CrNbN2 (P4/mmm)
functional: PBEsol
magnetic moment: 0.56 μB/atom

trigonal Se (P3221), -1.5% uniaxial strain along [11-20]
functional: r2SCAN+D3(BJ)
lattice constant c: 5.030 Å
density: 4.887 g/cm³
mean distance to the nearest neighbour: 2.384 Å
shortest distance from Se to its first shell of neighbours: 2.384 Å
longest distance from Se to its first shell of neighbours: 2.386 Å
mean transverse strain: 0.426 %
experimental value: unstrained Se (hexagonal chains, P3121): density 4.81 g/cm³ (298 K); unstrained Se (trigonal A8, P3121): a = 4.364, c = 4.959 Å (298 K)

Ca2FeTaO6 (P4/mmm)
functional: PBE
density of states within about 0.2 eV of the Fermi level: 0.289 states/eV per atom
spin polarisation near the Fermi level: -54.00 %
largest spin moment on one atom: 2.385 μB

Sn4SSeTe2 (Pm)
functional: r2SCAN
mean distance from the Sn site to its first shell of neighbours: 3.109 Å